formula & space group & functional & result \\
\hline
Nb3MoIr4 & Pmmm & DFT-r2SCAN & average imaginary part of the interband relative permittivity (800–2500 nm) 30 \\
K3CeBr6 & P21/c & r2SCAN+U & magnetic moment 0.10 μB per atom \\
Y2Ni2Si3 & Cmcm & DFT-r2SCAN & Y 4d orbital occupancy per atom 2.4; centroid of the occupied Y 4d PDOS (EF = 0) -2.81 eV; Ni 3d orbital occupancy per atom 8.9; centroid of the occupied Ni 3d PDOS (EF = 0) -2.07 eV; Si 3p orbital occupancy per atom 3.0; centroid of the occupied Si 3p PDOS (EF = 0) -3.37 eV \\
BaNi3Sb2 & C2/m & DFT-r2SCAN & imaginary part of the interband dielectric function at 3 eV 7.8; imaginary part of the interband dielectric function at 5 eV 7.4 \\